First-principles data

At the PBE0-D3(BJ)/SMD//B3LYP-D4 level, the aqueous cleavage of the Ge-Ge bond of Ge(GeH3)(OH)2-GeH3 (a cluster model of germanium) by F⁻ (2 further explicit waters, etchant at 1 mol/L, an alternative to the lowest path found, direct path with no adduct) (remark: this method missed its lab check; ωB97M-V's barriers for Ge and SiGe are far above those from measured etch rates) shows a ΔG‡ at 25 °C (maximum rise in G from the reactants or any prior minimum) of 103.0 kJ/mol.
According to ωB97M-V/SMD//B3LYP-D4, the cleavage of the Si-H bond of Si(GeH3)3-H (a cluster model of SiGe) by HF2⁻ with NH4⁺ in aqueous solution (3 extra explicit H2O, [preassociated etchant] = 1 M, associative mechanism) (remark: this method missed its lab check) has a ΔG‡ at 25 °C (maximum rise in G from the reactants or any prior minimum) of 88.7 kJ/mol and a per-bond log10 TST rate (rate in s⁻¹) for 1 M preassociated etchant at T = 25 °C of -2.8.
At the PBE0-D3(BJ)/SMD//B3LYP-D4 level, aqueous H2F3⁻ scission of the Si-O bond of Si(OH)2-O within the cyclic cluster Si(OH)2O(SiH2O)3, a SiO2 model (associative pathway, 3 additional explicit waters, etchant concentration 1 mol/L) (remark: this method missed its lab check) shows a ΔG‡ at 25 °C (maximum rise in G from the reactants or any prior minimum) of 47.2 kJ/mol and a lg(k/s⁻¹) per bond from Eyring theory at 25 °C and c(etchant) = 1 mol/L of 4.5.
According to PBE0-D3(BJ)/SMD//B3LYP-D4, the aqueous cleavage of the Sn-O bond of Sn(OH)3-OGa(OH)2(H2O) (a cluster model of an oxide of In, Ga, Zn or Sn, such as IGZO or ITO) by HF with H3O⁺ (3 further explicit waters, etchant at 1 mol/L, its parts already together, a path on which the metal first binds the new group) (remark: this method missed its lab check; the metal has fewer neighbors than in many solids, so may react far more easily than its film; the metal may hold too few waters; ωB97M-V's barriers on metals are below measured ones; forms with a further bridge, which can be much lower, were left out) has a ΔG‡ at 25 °C (maximum rise in G from the reactants or any prior minimum) of 53.8 kJ/mol and a per-bond log10 TST rate (rate in s⁻¹) for 1 M preassociated etchant at T = 25 °C of 3.4.